Computed values

Calculations on Zn2Al2Se3Te2 (No. 164) with PET-OMAD-S+D3(BJ) (machine-learned potential) yield a G_H of 22.47 GPa, an isotropic Young's modulus in the Voigt–Reuss–Hill (VRH) scheme of 58.02 GPa, a C11 of 88.98 GPa, a C12 of 35.61 GPa, a C13 of 22.26 GPa and a C33 of 80.70 GPa.

Calculations on NaMgLa2 (No. 25) with MS0 yield a mean atomic volume of 32.2 Å^3/atom.

Calculations on LaY4Cu (No. 123) with optB86b-vdW yield an electronic density of states near the Fermi level (within about 0.2 eV) of 1.563 states/eV per atom.

Calculations on ordered InAs0.8Sb0.2 (No. 82) with LDA (remark: doubtful: it includes the strain energy of another functional's geometry) yield an E_form of -0.17 eV per atom.

Calculations on LiMgAs (F-43m) with WC yield a calculated electronic band gap of 1.26 eV.

With vdW-DF3-opt2, we obtain for TiNbWAl (No. 99) a mean atomic volume of 16.3 Å^3/atom.

With r2SCAN, we obtain for GaAl2P3 (No. 156) (1 GPa) a cell length a of 3.851 Å, a lattice constant c of 9.428 Å, a density of 2.971 g/cm3, a mean NN distance of 2.357 Å, a minimum first-shell distance around Al of 2.356 Å and a maximum first-shell bond length around aluminum of 2.363 Å.

Calculations on GeHfO3 (No. 11) with PBEsol yield a Debye temperature (elastic) of 363.6 K.

With r2SCAN+rVV10, we obtain for Bi2In2STe5 (R3m) (remark: doubtful: the gap is so narrow that the bands may be inverted) a hole conductivity effective mass (directional harmonic mean) of 0.461 m₀.

Calculations on SrIrZn2 (No. 160) with PBEsol yield an electronic density of states near the Fermi level (within about 0.2 eV) of 0.481 states/eV per atom, an average v_F of 4.336 10⁵ m/s, a G_H of 25.96 GPa, an isotropic Young's modulus in the Voigt–Reuss–Hill (VRH) scheme of 69.11 GPa, a C11 of 149.4 GPa and a C12 of 85.44 GPa.

With PBEsol, we obtain for PtAg3 (No. 123) a Debye temperature (elastic) of 239.6 K.

With WC, we obtain for AgNaSn2I6 (R3) a C13 of 23.30 GPa, a C33 of 32.42 GPa, a C44 of 7.03 GPa, a Poisson's ratio (Voigt–Reuss–Hill average) of 0.412, a longitudinal sound speed in the polycrystalline material of 2.390 km s⁻¹ and an isotropic aggregate V_S of 0.923 km s⁻¹.

Calculations on Bi2ZrO5 (No. 36) with r2SCAN yield a bulk modulus K of 31 GPa.

With optPBE-vdW, we obtain for NbWMo2Si8 (No. 47) a mean atomic volume of 14.1 Å^3/atom.

Calculations on InGaSTe (Pm) (-2% biaxial strain in the (001) plane) with PBEsol yield a maximum first-shell bond length around sulfur of 2.561 Å and a strain component in the direction normal to (001) of 1.004 %.

With r2SCAN, we obtain for Cd5AuAg2 (Immm) (remark: doubtful: two programs disagree under PBEsol) a mean atomic volume of 19.2 Å^3/atom.